First-principles data

orthorhombic AgIn₄LiSi₂Sr₂ (#38); r²SCAN; density of states N(E) averaged over approximately EF ± 0.2 eV 0.196 states/eV per atom
orthorhombic Ge₃Ni₂PtSi₃ (#38), at p = 4 GPa; r²SCAN (remark: doubtful); density of states N(E) averaged over approximately EF ± 0.2 eV 0.368 states/eV per atom
Ni2CuAgIn2 (Amm2); r²SCAN; density of states N(E) averaged over approximately EF ± 0.2 eV 0.444 states/eV per atom
hexagonal ordered Ta₀.₅Nb₀.₅Pd₃ (#187), -1% isotropic strain within the (112̄0) plane; HSE06; density of states N(E) averaged over approximately EF ± 0.2 eV 0.385 states/eV per atom
rhombohedral MoTa₄ (#166); LAK; density of states N(E) averaged over approximately EF ± 0.2 eV 0.982 states/eV per atom
tetragonal CoFe₅Pt₄ (#123); HSE06; density of states N(E) averaged over approximately EF ± 0.2 eV 0.408 states/eV per atom; spin polarization around the Fermi energy -53.39 %; largest local magnetic moment (spin contribution) 3.560 μ_B
BaNiPdP4 (I-4m2), -1.5% uniaxial strain along [100], other dimensions held; PBEsol; density of states N(E) averaged over approximately EF ± 0.2 eV 0.350 states/eV per atom; elastic strain energy 1.709 meV per atom; uniaxial tensile stress (negative in compression) -1.974 GPa
Sb2AlP2As (I4/mmm); PBEsol (remark: doubtful); density of states N(E) averaged over approximately EF ± 0.2 eV 0.208 states/eV per atom
tetragonal Ni₅Rh₃ (#119); rMS-RPBEl; density of states N(E) averaged over approximately EF ± 0.2 eV 1.322 states/eV per atom; spin polarization around the Fermi energy -29.08 %; largest local magnetic moment (spin contribution) 0.826 μ_B
rhombohedral IrLu₃O (#167), fixed Sc₃IrO cell; r²SCAN; density of states N(E) averaged over approximately EF ± 0.2 eV 0.690 states/eV per atom
tetragonal Co₄Ga₂MgV (#123); PBEsol+SOC; density of states N(E) averaged over approximately EF ± 0.2 eV 0.797 states/eV per atom; largest local magnetic moment (spin contribution) 0.269 μ_B; largest orbital moment magnitude on any atom 0.005 μ_B
orthorhombic AlO₄W (#65), -1.5% axial strain in the [010] direction; PBEsol; density of states N(E) averaged over approximately EF ± 0.2 eV 0.215 states/eV per atom; elastic strain energy 2.694 meV per atom; uniaxial tensile stress (negative in compression) -5.915 GPa
hexagonal BiIn₂Pd₆Sb (#187); optPBE-vdW; density of states N(E) averaged over approximately EF ± 0.2 eV 0.563 states/eV per atom
rhombohedral Ni₃Ti₂V (#166); LDA; density of states N(E) averaged over approximately EF ± 0.2 eV 1.315 states/eV per atom
monoclinic C₄GeSi₄Sn (#8), -2.4% isotropic strain within the (010) plane; PBEsol; density of states N(E) averaged over approximately EF ± 0.2 eV 0.078 states/eV per atom; elastic strain energy 19.29 meV per atom; average in-plane stress (σxx + σyy)/2 (tensile > 0) -9.812 GPa
tetragonal In₄Sc₅Sn (#123), fixed Sc₅In₄Ga cell; r²SCAN; density of states N(E) averaged over approximately EF ± 0.2 eV 0.957 states/eV per atom
hexagonal platinum(II) sulfide (PtS) (#186); rSCAN; density of states N(E) averaged over approximately EF ± 0.2 eV 0.749 states/eV per atom; avg. Fermi velocity vF 4.393 10⁵ m/s
monoclinic S₆Sn₂W (#12), +1% axial strain in the [010] direction; r2SCAN+rVV10; density of states N(E) averaged over approximately EF ± 0.2 eV 0.455 states/eV per atom; elastic strain energy 0.619 meV per atom; uniaxial tensile stress (negative in compression) 1.098 GPa
C₁₂In, atomically thin sheet, fixed LiC₁₂ cell; PBEsol; density of states N(E) averaged over approximately EF ± 0.2 eV 0.158 states/eV per atom
orthorhombic Au₃Ti (#59); r2SCAN+rVV10; density of states N(E) averaged over approximately EF ± 0.2 eV 0.636 states/eV per atom
tetragonal MgSc₂Zr (#123); r²SCAN; density of states N(E) averaged over approximately EF ± 0.2 eV 0.977 states/eV per atom; avg. Fermi velocity vF 2.463 10⁵ m/s
tetragonal AgHf₄In₃ (#139), ε_biax = +3% in the (100) plane, all other strains zero; r²SCAN; density of states N(E) averaged over approximately EF ± 0.2 eV 0.729 states/eV per atom; average in-plane stress (σxx + σyy)/2 (tensile > 0) 6.369 GPa
rhombohedral GeLi₃Mg₄ (#166), fixed Mg₄Ag₃Ge cell; rMS-RPBEl; density of states N(E) averaged over approximately EF ± 0.2 eV 0.338 states/eV per atom
monoclinic Mo₄Ti (#12); r²SCAN; density of states N(E) averaged over approximately EF ± 0.2 eV 0.594 states/eV per atom
orthorhombic Co₃Ni₂Ru₅ (#38), ordered, space group Amm2, 60% unlike pairs; PBEsol (remark: doubtful: the average over energy may be far from the value at the Fermi level itself, and can even change the other way); density of states N(E) averaged over approximately EF ± 0.2 eV 1.360 states/eV per atom
rhombohedral C₂Hf₃Mo₂N₃ (#160), at p = 2.5 GPa; HSE06; density of states N(E) averaged over approximately EF ± 0.2 eV 0.303 states/eV per atom
orthorhombic La₂Mg₄PtZn (#38); PBEsol; density of states N(E) averaged over approximately EF ± 0.2 eV 0.632 states/eV per atom; G_VRH 27.21 GPa; modulus of elasticity (Hill average) 70.08 GPa; νH 0.288; longitudinal sound velocity vl (polycrystalline) 4.013 km/s; vt (polycrystal) 2.191 km/s
tetragonal CuFe₂InS₄ (#121); OFR2; density of states N(E) averaged over approximately EF ± 0.2 eV 0.677 states/eV per atom; largest local magnetic moment (spin contribution) 2.873 μ_B
orthorhombic Au₃PdSr₄ (#25); r²SCAN; density of states N(E) averaged over approximately EF ± 0.2 eV 0.468 states/eV per atom
orthorhombic NiY₂Zn₃ (#25), fixed La₂NiZn₃ cell; optB86b-vdW+U+SOC; density of states N(E) averaged over approximately EF ± 0.2 eV 0.816 states/eV per atom
cubic TaW₂ (#227); BLYP; density of states N(E) averaged over approximately EF ± 0.2 eV 0.970 states/eV per atom
orthorhombic FeNiPtRh (#47); LDA; density of states N(E) averaged over approximately EF ± 0.2 eV 0.913 states/eV per atom; avg. Fermi velocity vF 3.148 10⁵ m/s; spin polarization around the Fermi energy 8.20 %; largest local magnetic moment (spin contribution) 3.031 μ_B